First-principles data

1. V5Fe (space group Cmmm): r2SCAN E_form -0.05 eV per atom
2. MgNiIr2 (space group Cm): r2SCAN E_form -0.14 eV per atom
3. CsAgCaCl4 (space group P2_1/m): r2SCAN+rVV10 E_form -2.04 eV per atom
4. Ni3Co3Se8 (space group R-3m): r2SCAN E_form -0.37 eV per atom
5. Sc5Ni4Zn (space group P4/mmm): r2SCAN E_form -0.45 eV per atom
6. C4H6BCrF5N2 (space group C2/c): r2SCAN+rVV10 E_form -1.13 eV per atom
7. Heusler Ni2HfSn: r2SCAN E_form -0.47 eV per atom
8. CuRhTe4 (space group P2/m): r2SCAN+rVV10 E_form -0.27 eV per atom
9. Ca2ScPt7Si3 (space group I-4m2): r2SCAN E_form -1.12 eV per atom
10. KBaB5O9 (space group P2_1/c): r2SCAN E_form -2.74 eV per atom
11. Ti12CoZn3 (space group P4/mmm): r2SCAN E_form -0.07 eV per atom
12. C4H8ErNO8 (space group P21): r2SCAN+rVV10 E_form -1.24 eV per atom
13. ZnFe3O(PO4)3 (space group P21/m): r2SCAN+U E_form -2.12 eV per atom
14. Ti2Ni2Cu3 (space group C2/m): r2SCAN E_form -0.23 eV per atom
15. La2GaAlBr2 (space group P3m1): r2SCAN+rVV10 E_form -1.43 eV per atom
16. Rb4OTe (space group Cmcm): r2SCAN+rVV10 E_form -1.17 eV per atom